Computed values

Calculations on the gas-phase ligand exchange Ga(CH3)3 + Si(CH3)3(N(CH3)2) → Ga(N(CH3)2)(CH3)2 + Si(CH3)4 with PBE0-D3(BJ)//ωB97X-D3(BJ) (remark: not checked against measurements) yield a reaction enthalpy at 298 K of -12.5 kJ/mol.

With TASK, we obtain for an In vacancy near the heterointerface of In0.5Ga0.5As grown pseudomorphically on InP(001) (z = 0.8 Å into InP, with z = 0 at interface 1, site surrounded by 2 As and 2 P nearest neighbours) (remark: one site in one model; a metastable level in HSE06; the defect moves or rebonds away from this site; not converged with the cell's size; the same calculation in HSE06 missed its lab check) a transition level above valence band of In0.5Ga0.5As (+1/0) of 0.62 eV.

Calculations on a pair made of oxygen-site fluorine and an oxygen-on-nitrogen antisite defect in sinoite (Si2N2O) (charge +1, spin 1/2, about C1 symmetry, nucleus: F with 1 Si at 1.66 Å, part of the defect, 2.15 Å from the atom with the most spin) with HSE06 (remark: this charge is never the stable one; in a test radical the isotropic part was over 25% off the all-electron value) yield a principal ¹⁹F hyperfine value (smallest in size) of 827 MHz, a principal ¹⁹F hyperfine value (middle in size) of 832 MHz, a principal ¹⁹F hyperfine value (largest in size) of 1251 MHz and a core-polarization part of the isotropic ¹⁹F hyperfine coupling of -80.6 MHz.

Calculations on an O atom (bonded to 2 In and 2 Zn; 3.98 Å from the defect) at interstitial H (charge -1; as a hydroxyl; nearest metals Zn at 2.6 Å, Zn at 2.6 Å, In at 2.6 Å, In at 2.6 Å and Ga at 2.7 Å) in non-crystalline In–Ga–Zn oxide with [In]:[Ga]:[Zn] = 5:1:3 with LAK on r2SCAN geometries (remark: such values missed their lab check; a learned potential made the glass; metals trap two of the electrons, and in HSE06 such forms are almost never as stable as charge +1; includes a lasting rearrangement of the glass) yield a quadrupole coupling C_Q of ¹⁷O of 2.72 MHz.

With HSE06, we obtain for a pair made of silicon-site hafnium and the oxygen self-interstitial in α-quartz SiO2 (lowest-energy configuration for each charge state) (remark: not checked against measurements) a change in formation energy at a hydrostatic volume change of -1.5% (charge 0) of 93 meV, a change in formation energy at a hydrostatic volume change of +1.5% (charge 0) of -85 meV, a change in formation energy at -2% biaxial strain in the (001) plane (charge 0) of 196 meV, a change in formation energy at +2% biaxial strain in the (001) plane (charge 0) of -164 meV, a change in formation energy at -1% strain under uniaxial stress along [100] in the most favourable orientation (charge 0) of 20 meV and a change in formation energy at +1% strain under uniaxial stress along [100] in the most favourable orientation (charge 0) of -61 meV.

Calculations on a single Ta adatom on Al(100) with r2SCAN+rVV10 (remark: this method missed its lab check on barriers; a lower site may have been missed; the adatom is metastable, as it's lower once it enters or rearranges the surface) yield a barrier for exchange with a surface atom of 0.150 eV.

Calculations on the reaction BH3(g) → BH2* + H* (dissociative adsorption) at the two atoms of one dimer (bare Si and bare Si) on clean Si(001)-2×1, with one P atom just under the site (2.36 nm² cell) with rev-vdW-DF2//r2SCAN+rVV10 (remark: r2SCAN+rVV10 missed its lab check on barriers; a higher saddle may lie on the way; the saddle covers only a later part of the step; the saddle covers only part of the step) yield a reverse barrier of 0.08 eV.

Calculations on an O atom (bonded to 4 Zn at 1.92 to 2.11 Å) in amorphous In-Zn oxide (In:Zn = 1:5) (defect-free, quenched sample 5) with LAK on r2SCAN geometries (remark: such values missed their lab check; a learned potential made the glass) yield a quadrupole coupling C_Q of ¹⁷O of -2.27 MHz.